DFT results

According to PBE, the (101) facet of tetragonal ditantalum silicide (Ta$_{2}$Si) [I4/mcm] (7.7 Å film) has a near-Fermi-level density of states (DOS, window half-width ≈ 0.2 eV) of 0.770 states/eV per atom.
At the PBE level, the (110) surface of Zr2OsCu [P4/mmm] (6.9 Å film) shows a near-Fermi-level density of states (DOS, window half-width ≈ 0.2 eV) of 0.752 states/eV per atom.
According to PBE, a (001) slab of nickelous oxide (NiO) (about 8 Å thick, with Zn for the outermost Ni) has a near-Fermi-level density of states (DOS, window half-width ≈ 0.2 eV) of 0.137 states/eV per atom, a spin polarization near E$_{F}$ of -2.24 % and a highest spin magnetic moment among all atomic sites of 1.524 μ_B.
At the optB88-vdW level, the monoclinic Ti$_{6}$CN$_{5}$ (010) surface [C2/m] (9.0 Å film) shows a near-Fermi-level density of states (DOS, window half-width ≈ 0.2 eV) of 0.425 states/eV per atom.
According to PBEsol, orthorhombic ZrTiSi$_{2}$ [Pmn2$_{1}$] has a near-Fermi-level density of states (DOS, window half-width ≈ 0.2 eV) of 0.310 states/eV per atom.
According to PBE, a (100) slab of PdNi$_{5}$ (about 8 Å thick ({110} on the underlying cubic axes), with Pt for the outermost Ni) has a near-Fermi-level density of states (DOS, window half-width ≈ 0.2 eV) of 1.464 states/eV per atom, a spin polarization near E$_{F}$ of -59.08 % and a highest spin magnetic moment among all atomic sites of 0.803 μ_B.
At the PBEsol level, a (0001) slab of lanthanum metal (La) (about 9 Å thick, with Ca for the outermost La) (remark: doubtful: the average over energy may be far from the value at the Fermi level itself, and can even change the other way) shows a near-Fermi-level density of states (DOS, window half-width ≈ 0.2 eV) of 2.417 states/eV per atom.
According to PBE, the C49 titanium disilicide (001) surface [Cmcm] (7.2 Å film) (remark: doubtful) has a near-Fermi-level density of states (DOS, window half-width ≈ 0.2 eV) of 0.456 states/eV per atom.
At the r2SCAN level, a (110) slab of LaAu$_{2}$ (about 8 Å thick, with Pd for the outermost Au) shows a near-Fermi-level density of states (DOS, window half-width ≈ 0.2 eV) of 0.575 states/eV per atom.
According to PBEsol, hexagonal PtVSi [P6$_{3}$/mmc] has a near-Fermi-level density of states (DOS, window half-width ≈ 0.2 eV) of 0.953 states/eV per atom, a spin polarization near E$_{F}$ of 10.02 % and a highest spin magnetic moment among all atomic sites of 0.368 μ_B.
According to vdW-DF, the (001) surface of rutile VO2 [P42/mnm] (7.0 Å film) has a near-Fermi-level density of states (DOS, window half-width ≈ 0.2 eV) of 0.455 states/eV per atom, a spin polarization near E$_{F}$ of 98.09 % and a highest spin magnetic moment among all atomic sites of 1.026 μ_B.
At the PBE level, the cubic Ru$_{2}$FePb (110) surface [Fm-3m] (11.0 Å film) shows a near-Fermi-level density of states (DOS, window half-width ≈ 0.2 eV) of 0.983 states/eV per atom, a spin polarization near E$_{F}$ of 25.77 % and a highest spin magnetic moment among all atomic sites of 3.312 μ_B.
At the r2SCAN level, rhombohedral Ag$_{4}$Al [R-3m] shows a near-Fermi-level density of states (DOS, window half-width ≈ 0.2 eV) of 0.270 states/eV per atom.
At the PBE level, the ω-titanium (11-20) surface (6.8 Å film) shows a near-Fermi-level density of states (DOS, window half-width ≈ 0.2 eV) of 1.889 states/eV per atom.
According to PBEsol, the (001) facet of cubic manganese disulphide (MnS$_{2}$) [Pa-3] (10.9 Å film) has a near-Fermi-level density of states (DOS, window half-width ≈ 0.2 eV) of 0.764 states/eV per atom, a spin polarization near E$_{F}$ of -54.94 % and a highest spin magnetic moment among all atomic sites of 2.770 μ_B.
According to PBE, hcp Rh [P63/mmc] has a near-Fermi-level density of states (DOS, window half-width ≈ 0.2 eV) of 1.629 states/eV per atom.
According to optB86b-vdW, the WC-type tantalum(III) nitride (11-20) surface (5.9 Å film) has a near-Fermi-level density of states (DOS, window half-width ≈ 0.2 eV) of 0.564 states/eV per atom.
At the vdW-DF-cx level, the hexagonal CoCu (11-20) surface [P-6m2] (6.2 Å film) shows a near-Fermi-level density of states (DOS, window half-width ≈ 0.2 eV) of 1.186 states/eV per atom, a spin polarization near E$_{F}$ of -73.29 % and a highest spin magnetic moment among all atomic sites of 1.901 μ_B.
According to r2SCAN, the tetragonal TiTaC$_{2}$ (110) surface [P4/mmm] (13.3 Å film) has a near-Fermi-level density of states (DOS, window half-width ≈ 0.2 eV) of 0.291 states/eV per atom.
According to WC, the (0001) surface of MnCo2 [P-3m1] (5.9 Å film) (remark: doubtful) has a near-Fermi-level density of states (DOS, window half-width ≈ 0.2 eV) of 1.552 states/eV per atom.
According to PBE, the rocksalt tin monophosphide (001) surface (11.2 Å film) has a near-Fermi-level density of states (DOS, window half-width ≈ 0.2 eV) of 0.443 states/eV per atom.
At the LDA level, the (110) surface of HfTaC2 [P4/mmm] (9.0 Å film) shows a near-Fermi-level density of states (DOS, window half-width ≈ 0.2 eV) of 0.222 states/eV per atom.
At the r²SCAN+D3(BJ)-ATM level, the hexagonal LuThAl$_{6}$ (11-20) surface [P-6m2] (12.6 Å film) shows a near-Fermi-level density of states (DOS, window half-width ≈ 0.2 eV) of 0.438 states/eV per atom.
As measured, Fe0.6Ni0.4 (alloy, Fm-3m) has an ordered moment of 2.44 μB (polycrystal, for Fe, 298 K, disordered, neutron scattering). According to PBE, orthorhombic Fe$_{3}$Ni$_{2}$ [Immm] has a near-Fermi-level density of states (DOS, window half-width ≈ 0.2 eV) of 0.844 states/eV per atom, a spin polarization near E$_{F}$ of -57.54 % and a highest spin magnetic moment among all atomic sites of 2.690 μ_B.